DFT results

Calculations on AlInNSb (Cm) with r2SCAN (remark: doubtful: it includes the strain energy of another functional's geometry) yield a formation energy per atom of -0.24 eV per atom.
With PBE, we obtain for GaO6ScZn3 (R3m) a formation energy per atom of -1.90 eV per atom.
Calculations on Ba3O9SnTi2 (Pmm2) with PBE yield a formation energy per atom of -2.79 eV per atom.
Calculations on Ag2ClI (P4mm) with MACE-MPA-0+D3(BJ) (machine-learned potential) yield a formation energy per atom of -0.46 eV per atom.
With SevenNet-0 (machine-learned potential), we obtain for H2NbS6Ta (R3) (remark: doubtful: it includes the strain energy of another functional's geometry) a formation energy per atom of -0.45 eV per atom.
Calculations on AuIn3 (I4/mmm) with r2SCAN (remark: doubtful: it includes the strain energy of another functional's geometry) yield a formation energy per atom of -0.02 eV per atom.
Calculations on Ge2HfTi (Pmmn) with PET-OMat-S (machine-learned potential) yield a formation energy per atom of -0.48 eV per atom.
With r2SCAN, we obtain for TiVO4 (Pnc2) a formation energy per atom of -2.98 eV per atom.
With BLYP, we obtain for CrMnTe2 (R3m) a formation energy per atom of -0.11 eV per atom.
With LDA, we obtain for InSb (P4/nmm) a formation energy per atom of 0.13 eV per atom. In the lab, InSb (F-43m) shows a formation enthalpy of -30.5 kJ/mol (298.15 K).
Calculations on Hf4TiB5 (Immm) with PBEsol yield a formation energy per atom of -0.38 eV per atom.
With PBEsol, we obtain for ZnCd3Se4 (P-43m) a formation energy per atom of -0.59 eV per atom.
Calculations on AgCrO4V (Cmcm) with PBE+U yield a formation energy per atom of -1.82 eV per atom.
With PET-OMat-S (machine-learned potential), we obtain for Fe2Ni2Pd3Pt (Amm2) a formation energy per atom of -0.10 eV per atom.
Calculations on Fe5Li5Mn2O12 (C2) with PBE+U yield a formation energy per atom of -1.92 eV per atom.
Calculations on ReSTe (R3m) with rev-vdW-DF2 yield a formation energy per atom of -0.08 eV per atom.